bare (100) face of TiN, reaction Ru(EtCp)2 → C14H17Ru* + H* (by C-H scission, on the surface's metal atoms; Ru(EtCp)2 = bis(ethylcyclopentadienyl)ruthenium) at a full inhibitor layer of 1-octanethiol (bound by OctSH → C8H17S* + ½ H2; 5.6 per nm²), 1.78 nm² cell, gas at 10 Pa by transition-state theory on r²SCAN+rVV10 (remark: not checked against measurements; from a constrained structure, not a true saddle; its electronic state is in doubt; the final products' energy is unknown; with estimated vibrations) → base-10 logarithm of the per-site net rate in s⁻¹ at 150 °C, assuming no competing reactions -78.0, base-10 logarithm of the per-site net rate in s⁻¹ at 250 °C, assuming no competing reactions -63.3, base-10 logarithm of the per-site net rate in s⁻¹ at 350 °C, assuming no competing reactions -53.2
clean W(110) surface, reaction SiH2I2 → SiH2I* + I* at a full inhibitor layer of butanethiol (bound by BuSH → C4H9S* + ½ H2; 6.1 per nm²), less one molecule per cell,, 1.48 nm² cell, gas at 10 Pa by transition-state theory on rev-vdW-DF2//r²SCAN+rVV10 (remark: not checked against measurements; a product has no bond to the surface, and might desorb; from a constrained structure, not a true saddle; other bonds change too; the inhibitors move aside, over an unknown barrier; the reference layer relaxed to a lower form; the top may be a constrained point on the way into the layer; with estimated vibrations) → base-10 logarithm of the per-site net rate in s⁻¹ at 250 °C, assuming no competing reactions -1.9, base-10 logarithm of the per-site net rate in s⁻¹ at 400 °C, assuming no competing reactions -1.7, base-10 logarithm of the per-site net rate in s⁻¹ at 550 °C, assuming no competing reactions -1.5
clean Cu(111) surface, reaction CoCp(CO)2 → Co(C5H5)(CO)* + CO* (CoCp(CO)2 = dicarbonyl(cyclopentadienyl)cobalt) at a full inhibitor layer of aniline (bound by aniline → C6H6N* + ½ H2; 5.4 per nm²), 1.48 nm² cell, gas at 10 Pa by transition-state theory on optB88-vdW//r²SCAN+rVV10 (remark: not checked against measurements; a surface atom is drawn up, over an unknown barrier; from a constrained structure, not a true saddle; the final products' energy is unknown; with estimated vibrations) → base-10 logarithm of the per-site net rate in s⁻¹ at 150 °C, assuming no competing reactions -31.6, base-10 logarithm of the per-site net rate in s⁻¹ at 250 °C, assuming no competing reactions -25.7, base-10 logarithm of the per-site net rate in s⁻¹ at 350 °C, assuming no competing reactions -21.6
Si(100)-(2×1) surface with one OH and one H per dimer and all OH groups aligned on one side of the row, reaction O-H* + Hf(MeCp)2Me(OMe) → O-Hf(MeCp)2(OMe)* + CH4 (Hf(MeCp)2Me(OMe) = methoxo(methyl)bis(methylcyclopentadienyl)hafnium), 1.18 nm² cell, gas at 10 Pa by transition-state theory on ωB97M-V//r²SCAN+rVV10 (remark: r2SCAN+rVV10 missed its lab check on sticking probabilities; with estimated vibrations) → base-10 logarithm of the per-site net rate in s⁻¹ at 150 °C, assuming no competing reactions 0.0, base-10 logarithm of the per-site net rate in s⁻¹ at 250 °C, assuming no competing reactions -1.1, base-10 logarithm of the per-site net rate in s⁻¹ at 350 °C, assuming no competing reactions -1.8, base-10 logarithm of the per-site net rate in s⁻¹ at 450 °C, assuming no competing reactions -2.3
non-crystalline HfO₂ with 6.7 surface OH groups per square nanometer, reaction [C6H5FN]* + HfCl4 → Cl* + [C6H5FN]HfCl3 at a full inhibitor layer of FC6H4NH2 (bound by FC6H4NH2 + OH* → C6H5NF* + H2O; 3.3 per nm²), less one molecule per cell,, 1.19 nm² cell, gas at 10 Pa by transition-state theory on rev-vdW-DF2//r²SCAN+rVV10 (remark: not checked against measurements; from a constrained structure, not a true saddle; in the adsorbed product the ligand only bridges to the surface; one patch of a glass that a learned potential made; with estimated vibrations) → base-10 logarithm of the per-site net rate in s⁻¹ at 150 °C, assuming no competing reactions -6.8, base-10 logarithm of the per-site net rate in s⁻¹ at 250 °C, assuming no competing reactions -1.8, base-10 logarithm of the per-site net rate in s⁻¹ at 350 °C, assuming no competing reactions 1.5
amorphous SiO2 with 4.1 OH per nm², reaction O-H* + GaCl3 → O-GaCl2* + HCl at a full inhibitor layer of (dimethylamino)trimethylsilane (bound by SiMe3(NMe2) + H* → SiC3H9* + C2H7N; 2.8 per nm²), 1.45 nm² cell, gas at 10 Pa by transition-state theory on rev-vdW-DF2//r²SCAN+rVV10 (remark: not checked against measurements; includes a rearrangement of the surface; one patch of a glass that a learned potential made; the slab has a lower form; with estimated vibrations) → base-10 logarithm of the per-site net rate in s⁻¹ at 150 °C, assuming no competing reactions -5.6, base-10 logarithm of the per-site net rate in s⁻¹ at 250 °C, assuming no competing reactions -4.8, base-10 logarithm of the per-site net rate in s⁻¹ at 350 °C, assuming no competing reactions -4.1
clean Ru(0001) surface, reaction C4H9S* → C4H9* + S* at a full inhibitor layer of butanethiol (bound by BuSH → C4H9S* + ½ H2; 5.7 per nm²), 1.57 nm² cell by transition-state theory on r²SCAN+rVV10 (remark: this method missed its lab check on layers' densities and losses; the loss may only thin the layer; the product can fall back, so it assumes a further step that takes 1 s; the products may lie far above their lowest places; with estimated vibrations) → base-10 logarithm of the per-site net rate in s⁻¹ at 150 °C, assuming no competing reactions -3.1, base-10 logarithm of the per-site net rate in s⁻¹ at 250 °C, assuming no competing reactions -2.6
non-crystalline Al₂O₃ with 7.2 surface OH groups per square nanometer, reaction O-H* + MoCl5 → O-MoCl4* + HCl at a full inhibitor layer of phenylphosphonic acid (bound by PhPO3H2 + OH* → PC6H6O3* + H2O; 3.6 per nm²), less one molecule per cell,, 1.11 nm² cell, gas at 10 Pa by transition-state theory on rev-vdW-DF2//r²SCAN+rVV10 (remark: not checked against measurements; one patch of a glass that a learned potential made; the slab has a lower form; with estimated vibrations) → base-10 logarithm of the per-site net rate in s⁻¹ at 250 °C, assuming no competing reactions -5.4, base-10 logarithm of the per-site net rate in s⁻¹ at 400 °C, assuming no competing reactions -4.7, base-10 logarithm of the per-site net rate in s⁻¹ at 550 °C, assuming no competing reactions -4.2
hexagonal-phase La₂O₃(0001) hydroxylated to 10.0 OH groups/nm², reaction O-H* + HfCp(NMe2)3 → O-Hf(C5H5)(NMe2)2* + HNMe2 (HfCp(NMe2)3 = (cyclopentadienyl)tris(dimethylamido)hafnium), 1.20 nm² cell, gas at 10 Pa by transition-state theory on optB88-vdW//r²SCAN+rVV10 (remark: r2SCAN+rVV10 missed its lab check on sticking probabilities; includes a rearrangement of the surface; the slab has a lower form; the surface has many forms, and lower ones may exist) → base-10 logarithm of the per-site net rate in s⁻¹ at 150 °C, assuming no competing reactions 4.1, base-10 logarithm of the per-site net rate in s⁻¹ at 250 °C, assuming no competing reactions 4.0, base-10 logarithm of the per-site net rate in s⁻¹ at 350 °C, assuming no competing reactions 3.2, base-10 logarithm of the per-site net rate in s⁻¹ at 450 °C, assuming no competing reactions 2.0
Ge(100)-(2×1):H with one H per dimer atom, reaction PH2(tBu) → PH(tBu)* + H* (PH2(tBu) = (tert-butyl)phosphine), 1.28 nm² cell, gas at 10 Pa by transition-state theory on rev-vdW-DF2//r²SCAN+rVV10 (remark: this method missed its lab check on sticking probabilities; the product can fall back, so it assumes a further step that takes 1 s) → base-10 logarithm of the per-site net rate in s⁻¹ at 150 °C, assuming no competing reactions -10.3, base-10 logarithm of the per-site net rate in s⁻¹ at 250 °C, assuming no competing reactions -10.9, base-10 logarithm of the per-site net rate in s⁻¹ at 350 °C, assuming no competing reactions -11.2, base-10 logarithm of the per-site net rate in s⁻¹ at 450 °C, assuming no competing reactions -11.5
a-Si₃N₄ with an areal density of 4.3 per nm² for NH₂ and 4.3 per nm² for NH, reaction Si(NCO)4 → SiC4N4O4* (in which the surface's Si-N bond parts), 1.16 nm² cell, gas at 10 Pa by transition-state theory on ωB97M-V//r²SCAN+rVV10 (remark: r2SCAN+rVV10 missed its lab check on sticking probabilities; its edge-sharing tetrahedra may be unusually reactive; one patch of a glass that a learned potential made; the adsorbed and transition states count from slightly different forms of the surface; the product can fall back, so it assumes a further step that takes 1 s; the reference surface relaxed to a lower form; the slab has a lower form; the surface rearranged as it relaxed; with estimated vibrations) → base-10 logarithm of the per-site net rate in s⁻¹ at 150 °C, assuming no competing reactions -2.8, base-10 logarithm of the per-site net rate in s⁻¹ at 250 °C, assuming no competing reactions -3.1, base-10 logarithm of the per-site net rate in s⁻¹ at 350 °C, assuming no competing reactions -3.3, base-10 logarithm of the per-site net rate in s⁻¹ at 450 °C, assuming no competing reactions -3.7
wurtzite CoO(0001) with 5.7 bridging OH per nm² (a model of native cobalt oxide), reaction MoO2Cl2 → MoO2Cl* + Cl* at a full inhibitor layer of 3-hexyne (bound by hexyne + H* → C6H11*; 2.8 per nm²), 1.40 nm² cell, gas at 10 Pa by transition-state theory on optB88-vdW//r²SCAN+rVV10 (remark: not checked against measurements; from a constrained structure, not a true saddle; other bonds change too; the top may be a constrained point on the way into the layer; this method nearly closes the oxide's gap; with estimated vibrations) → base-10 logarithm of the per-site net rate in s⁻¹ at 250 °C, assuming no competing reactions -8.6, base-10 logarithm of the per-site net rate in s⁻¹ at 400 °C, assuming no competing reactions -6.9, base-10 logarithm of the per-site net rate in s⁻¹ at 550 °C, assuming no competing reactions -6.6